Within r2SCAN, CaMg2Cu3 (space group P4/mmm) is found to have a density of 4.432 g/cm³, a mean distance to the nearest neighbour of 2.755 Å, a lattice constant a of 3.288 Å, a lattice constant c of 9.682 Å and a mean distance from the Cu site to its first shell of neighbours of 2.971 Å. GaAl₃SbAs₃ (space group Pmm2, #25) was studied in r2SCAN, where its density equals 4.241 g/cm³, its mean distance to the nearest neighbour equals 2.484 Å, its lattice constant a equals 4.101 Å, its lattice constant b equals 8.208 Å, its lattice constant c equals 5.783 Å and its mean distance from As to its 4 nearest neighbours equals 2.476 Å. NaSnH (space group P2₁/m, #11) was studied in HSE06, where its density equals 3.626 g/cm³, its mean distance to the nearest neighbour equals 2.044 Å, its lattice constant a equals 5.038 Å, its lattice constant b equals 4.508 Å, its lattice constant c equals 6.191 Å and its β of the conventional cell equals 111.6 °. HfNbGaC (space group P-3m1) was studied in r2SCAN, where its density equals 9.576 g/cm³, its mean distance to the nearest neighbour equals 2.380 Å, its lattice constant a equals 3.208 Å, its lattice constant c equals 13.74 Å and its mean distance from the Ga site to its 12 nearest neighbours equals 3.045 Å. SbNSe (space group P2₁/c, #14) was studied in rVV10, where its density equals 3.744 g/cm³, its mean distance to the nearest neighbour equals 2.107 Å, its lattice constant b equals 4.804 Å, its lattice constant c equals 9.293 Å, its β of the conventional cell equals 98.41 ° and its mean distance from Se to its 2 nearest neighbours equals 2.660 Å. Ti4As4Te3Se (space group C2) was studied in r2SCAN, where its density equals 6.680 g/cm³, its mean distance to the nearest neighbour equals 2.677 Å, its lattice constant a equals 6.324 Å, its lattice constant b equals 12.72 Å, its lattice constant c equals 6.326 Å and its β of the conventional cell equals 111.4 °. Within HSE06, SbGa₃Se₄S₂ (space group Cm, #8) is found to have a density of 4.380 g/cm³, a mean distance to the nearest neighbour of 2.379 Å, a lattice constant a of 13.59 Å, a lattice constant b of 3.823 Å, a lattice constant c of 12.23 Å and a β of the conventional cell of 121.9 °. Na₂Li₂TiO₄ (space group C2/m, #12) was studied in r2SCAN, where its density equals 2.916 g/cm³, its mean distance to the nearest neighbour equals 1.994 Å, its lattice constant a equals 10.75 Å, its lattice constant b equals 3.072 Å, its lattice constant c equals 7.570 Å and its β of the conventional cell equals 128.5 °. InGa₂Al₂As₅ (space group Imm2, #44) was studied in r2SCAN, where its density equals 4.750 g/cm³, its mean distance to the nearest neighbour equals 2.478 Å, its lattice constant a equals 4.068 Å, its lattice constant b equals 4.071 Å, its lattice constant c equals 28.82 Å and its mean distance from the As site to its 4 nearest neighbours equals 2.495 Å. Within r2SCAN, YSc₂AlInN₅ (space group Cm, #8) is found to have a density of 5.521 g/cm³, a mean distance to the nearest neighbour of 2.167 Å, a lattice constant a of 10.64 Å, a lattice constant b of 3.219 Å, a lattice constant c of 7.864 Å and a β of the conventional cell of 119.3 °. GeSi (space group I4/mmm) was studied in PBEsol, where its density equals 4.819 g/cm³, its mean distance to the nearest neighbour equals 2.581 Å, its lattice constant a equals 3.650 Å, its lattice constant c equals 5.209 Å and its mean distance from the Ge site to its 6 nearest neighbours equals 2.589 Å. Pt₂CuGa (space group I4/mmm, #139) was studied in r2SCAN, where its density equals 15.60 g/cm³, its mean distance to the nearest neighbour equals 2.652 Å, its lattice constant a equals 4.000 Å, its lattice constant c equals 6.963 Å and its mean distance from the Ga site to its 12 nearest neighbours equals 2.711 Å. Within r2SCAN, CaAl₂TiO₆ (space group R3, #146) is found to have a density of 4.015 g/cm³, a mean distance to the nearest neighbour of 1.920 Å, a lattice constant a of 5.066 Å, a lattice constant c of 13.28 Å and a mean distance from the Al site to its 6 nearest neighbours of 1.921 Å. Within r2SCAN, Hf₂RuCu (space group Fm3̄m, #225) (uniaxial strain ∥ [110]: +1.6%) is found to have a density of 12.77 g/cm³, a mean distance to the nearest neighbour of 2.788 Å, a shortest distance from Hf to its first shell of neighbours of 2.787 Å, a longest distance from Hf to its first shell of neighbours of 2.821 Å and a mean transverse strain of -0.573 %. PbSe2 (space group Pa-3) was studied in PBEsol, where its density equals 6.652 g/cm³, its mean distance to the nearest neighbour equals 2.596 Å, its lattice constant a equals 7.144 Å and its mean distance from the Se site to its first shell of neighbours equals 2.371 Å. Within r2SCAN, YAuAgMg (space group F4̄3m, #216) is found to have a density of 8.380 g/cm³, a mean distance to the nearest neighbour of 2.996 Å, a lattice constant a of 6.920 Å and a mean distance from the Mg site to its 8 nearest neighbours of 2.996 Å. Within HSE06, NaLuO₂ (space group R3m, #160) is found to have a density of 6.974 g/cm³, a mean distance to the nearest neighbour of 2.302 Å, a lattice constant a of 3.313 Å, a lattice constant c of 17.28 Å and a mean distance from the Lu site to its 6 nearest neighbours of 2.246 Å. SrBa₃S₄ (space group R3̄m, #166) was studied in r2SCAN, where its density equals 4.110 g/cm³, its mean distance to the nearest neighbour equals 3.152 Å, its lattice constant a equals 4.473 Å, its lattice constant c equals 43.93 Å and its mean distance from the Ba site to its 6 nearest neighbours equals 3.194 Å. AgCoIn₂Bi₂ (space group F222, #22) was studied in r2SCAN, where its density equals 9.745 g/cm³, its mean distance to the nearest neighbour equals 2.933 Å, its lattice constant a equals 5.743 Å, its lattice constant b equals 9.722 Å, its lattice constant c equals 9.941 Å and its mean distance from the Co site to its 10 nearest neighbours equals 2.946 Å. Within r2SCAN, Mg₃CdRh₄Ge₂ (space group Cm, #8) is found to have a density of 7.235 g/cm³, a mean distance to the nearest neighbour of 2.546 Å, a lattice constant a of 8.854 Å, a lattice constant b of 5.629 Å, a lattice constant c of 7.543 Å and a β of the conventional cell of 115.0 °. Within PBEsol, CdBe₂S₃ (space group I4̄m2, #119) is found to have a density of 3.639 g/cm³, a mean distance to the nearest neighbour of 2.183 Å, a lattice constant a of 3.585 Å, a lattice constant c of 16.09 Å and a mean distance from the Be site to its 4 nearest neighbours of 2.129 Å. Within HSE06, Cd4BeS5 (space group I-4m2) is found to have a density of 4.488 g/cm³, a mean distance to the nearest neighbour of 2.436 Å, a lattice constant a of 3.957 Å, a lattice constant c of 29.25 Å and a mean distance from the Be site to its 4 nearest neighbours of 2.228 Å. copper aluminum disulfide (space group P4₂/m, #84) was studied in r2SCAN, where its density equals 2.700 g/cm³, its mean distance to the nearest neighbour equals 2.179 Å, its lattice constant a equals 5.670 Å, its lattice constant c equals 5.917 Å and its mean distance from S to its 3 nearest neighbours equals 2.236 Å. Measurements on CuAlS2 (chalcopyrite, I-42d) find a density of 3.47 g/cm³. Within r2SCAN, Sn₅Si₃ (space group Cm, #8) is found to have a density of 4.838 g/cm³, a mean distance to the nearest neighbour of 2.625 Å, a lattice constant a of 14.42 Å, a lattice constant b of 4.348 Å, a lattice constant c of 7.536 Å and a β of the conventional cell of 100.0 °. BaSr₂Ca₂O₅ (space group C2/m, #12) was studied in r2SCAN, where its density equals 4.727 g/cm³, its mean distance to the nearest neighbour equals 2.459 Å, its lattice constant a equals 12.06 Å, its lattice constant b equals 3.574 Å, its lattice constant c equals 8.841 Å and its β of the conventional cell equals 119.4 °. Within r2SCAN, Hf8Ag2CuNi (space group I4/mmm) is found to have a density of 12.68 g/cm³, a mean distance to the nearest neighbour of 2.902 Å, a lattice constant a of 4.480 Å, a lattice constant c of 23.04 Å, a mean distance from Cu to its 12 nearest neighbours of 2.925 Å and a mean distance from Ni to its 12 nearest neighbours of 2.925 Å. MnFe₇N₂ (space group I4/mmm, #139) was studied in r2SCAN, where its density equals 7.072 g/cm³, its mean distance to the nearest neighbour equals 2.057 Å, its lattice constant a equals 5.341 Å, its lattice constant c equals 7.801 Å, its mean distance from Mn to its 2 nearest neighbours equals 1.962 Å and its mean distance from Fe to its 2 nearest neighbours equals 2.119 Å. Al3ScO6 (space group R-3) was studied in r2SCAN, where its density equals 3.815 g/cm³, its mean distance to the nearest neighbour equals 1.870 Å, its lattice constant a equals 8.298 Å, its lattice constant c equals 9.719 Å and its mean distance from the Al site to its 6 nearest neighbours equals 1.976 Å. Within r2SCAN+rVV10, W₂Nb₂SSe₇ (space group P3m1, #156) is found to have a density of 7.454 g/cm³, a mean distance to the nearest neighbour of 2.543 Å, a lattice constant a of 3.365 Å, a lattice constant c of 25.86 Å and a mean distance from the Nb site to its 6 nearest neighbours of 2.555 Å. SrZnSn (space group P6₃/mmc, #194) was studied in r2SCAN, where its density equals 5.331 g/cm³, its mean distance to the nearest neighbour equals 2.946 Å, its lattice constant a equals 4.608 Å, its lattice constant c equals 9.205 Å and its mean distance from the Zn site to its 10 nearest neighbours equals 3.369 Å. Mo2RhS2Se4 (space group P3m1) was studied in r2SCAN+rVV10, where its density equals 6.075 g/cm³, its mean distance to the nearest neighbour equals 2.472 Å, its lattice constant a equals 3.307 Å, its lattice constant c equals 19.47 Å and its mean distance from the Rh site to its 6 nearest neighbours equals 2.384 Å. Within r2SCAN, CoAgSn4 (space group P4/mmm) is found to have a density of 7.924 g/cm³, a mean distance to the nearest neighbour of 2.734 Å, a lattice constant a of 4.473 Å, a lattice constant c of 6.721 Å and a mean distance from the Ag site to its 8 nearest neighbours of 2.901 Å.